DFT results

r2SCAN run on KLu2NbO6 [C2/m] (remark: doubtful) finished: hole effective mass (harmonic mean over directions) = 1.966 m₀
PBEsol+U run on BaCaOS [P63mc] (remark: doubtful) finished: hole effective mass (harmonic mean over directions) = 2.473 m₀
MVS run on Mg2Zn3O5 [I-4m2] finished: hole effective mass (harmonic mean over directions) = 1.145 m₀
PBEsol run on Sr2B2S5 [P1] finished: hole effective mass (harmonic mean over directions) = 0.940 m₀, isotropic shear modulus μ (Hill approximation) = 11.86 GPa, Young's modulus E in the Hill approximation = 30.75 GPa, VRH Poisson's ratio = 0.296, v_L (polycrystal) = 3.918 km s⁻¹, shear sound speed (polycrystalline) = 2.108 km s⁻¹
LDA run on Ge9Si [I-4] finished: hole effective mass (harmonic mean over directions) = 0.074 m₀, isotropic shear modulus μ (Hill approximation) = 56.38 GPa, Young's modulus E in the Hill approximation = 135.4 GPa, elastic tensor component C11 = 141.2 GPa, elastic tensor component C12 = 37.73 GPa, elastic tensor component C13 = 47.13 GPa
LDA (VWN) run on NaBaAlH6 [F-43m] finished: hole effective mass (harmonic mean over directions) = 0.684 m₀
r2SCAN run on InGaP2O8 [C2] finished: hole effective mass (harmonic mean over directions) = 3.519 m₀
LDA run on NaAlPo2 [I4/mcm] (remark: doubtful) finished: hole effective mass (harmonic mean over directions) = 0.606 m₀